First-principles data

Formula, Symmetry, System, Functional, Result, expt.
omega-zirconium, -, no spin, r2SCAN, ρ_calc 6.55 g/cm3; E_coh per atom 5.69 eV per atom; electronic density of states at the Fermi level N(EF) 0.854 per eV per atom, "Zr (P63/mmc): cohesive energy 6.32 eV per atom (standard sublimation enthalpy); Zr (ω, P6/mmm): density 6.59 g/cm³"
CuWNO6, P-1, -, r²SCAN+rVV10, ρ_calc 5.54 g/cm3; energy above the convex hull of competing phases 39 meV per atom; E_coh per atom 5.10 eV per atom, -
GeTa2O6, "C2/c, No. 15", -, r2SCAN, ρ_calc 7.77 g/cm3; E_coh per atom 6.78 eV per atom, -
Cs7(CN)Br6, R3, -, r2SCAN, ρ_calc 4.22 g/cm3; energy above the convex hull of competing phases 22 meV per atom; E_coh per atom 3.37 eV per atom, -
Nb6C, "C2/m, No. 12", -, r2SCAN, ρ_calc 8.10 g/cm3; energy above the convex hull of competing phases 116 meV per atom; E_coh per atom 6.74 eV per atom; electronic density of states at the Fermi level N(EF) 0.96 per eV per atom, -
epsilon-titanium(II) oxide, -, -, r²SCAN+U, ρ_calc 5.06 g/cm3; energy above the convex hull of competing phases 13 meV per atom; electronic density of states at the Fermi level N(EF) 0.10 per eV per atom, TiO (phase not stated): density 4.888 g/cm³ (298 K)
Nb2O4(SeO3), "P21, No. 4", no spin, r²SCAN+rVV10, ρ_calc 4.62 g/cm3; E_coh per atom 5.87 eV per atom, -
SrLaNi8B2, P6/mmm, -, r2SCAN, ρ_calc 7.76 g/cm3; energy above the convex hull of competing phases 1 meV per atom; E_coh per atom 4.91 eV per atom; electronic density of states at the Fermi level N(EF) 0.31 per eV per atom, -
EuTiCr3As5, "P-6m2, No. 187", -, r2SCAN, ρ_calc 6.48 g/cm3; energy above the convex hull of competing phases 9 meV per atom; E_coh per atom 3.89 eV per atom; electronic density of states at the Fermi level N(EF) 0.24 per eV per atom, -
BaGa2MoS6, P1, -, r2SCAN, ρ_calc 3.57 g/cm3; energy above the convex hull of competing phases 66 meV per atom; E_coh per atom 4.32 eV per atom, -
Ni2WO6, "P42/mnm, No. 136", -, r²SCAN+U, ρ_calc 7.28 g/cm3; energy above the convex hull of competing phases 122 meV per atom, -
Sc3O5, P1, -, r2SCAN, ρ_calc 3.68 g/cm3; energy above the convex hull of competing phases 107 meV per atom; E_coh per atom 6.80 eV per atom, -